With hybrid DFT (HSE06), we obtain for Sn-site As (AsSn) (site 6 of 7) in Sn7Ge2Si5 [Imm2] (1 in 14) (remark: doubtful: it includes the strain energy of another functional's geometry) a substitutional energy of 0.30 eV.

Calculations on In substituting for Mo in MoN [P3m1] (1 in 18) with DFT (r2SCAN) yield a substitutional energy of 2.33 eV.

With MACE-MPA-0 (machine-learned potential), we obtain for In-site Hg (HgIn) in InHf4MgC2 [P-6m2] (1 in 4) a substitutional energy of 0.28 eV.

With DFT (PBEsol), we obtain for Ga-site Si (SiGa) (site 1 of 4) in Ga4In2As5Sb [Pm] (1 in 8) (remark: doubtful) a substitutional energy of 1.07 eV.

With DFT (PBEsol), we obtain for Sr-site La (LaSr) in Zn2Ca2Sr [C2/m] (1 in 5) a substitutional energy of 0.38 eV.

With hybrid DFT (HSE06), we obtain for Ti-site Re (ReTi) in titania-II [Pbcn] (1 in 8) (remark: doubtful) a substitutional energy of 5.68 eV.

With DFT-LDA, we obtain for N-site Se (SeN) in Zn2Ta3N [P4132] (1 in 4) (remark: doubtful: it includes the strain energy of another functional's geometry) a substitutional energy of 5.18 eV.

With hybrid DFT (HSE06), we obtain for Co substituting for Mg in MgAl2O4 [Cmcm] (1 in 6) a substitutional energy of 2.71 eV.